Simulation summary

[HSE06] Y2ScBN4 (Pmmm): calculated bandgap = 0.67 eV
[r²SCAN] Ca2TeF2 (P-3m1), -0.5% biaxial strain in the (11-20) plane: electron band mass = 0.55 m₀
[HSEsol] Co3Pt3Cu (Cm), +6.75% shear strain between [001] and [010] (remark: doubtful: the run may have ended in a false, metastable or unconverged electronic or spin state): magnetic moment per atom = 0.98 μ_B/atom
[evGW@r2SCAN] cadmium metaborate (I4/m), -1.2% uniaxial strain along [001]: calculated bandgap = 5.65 eV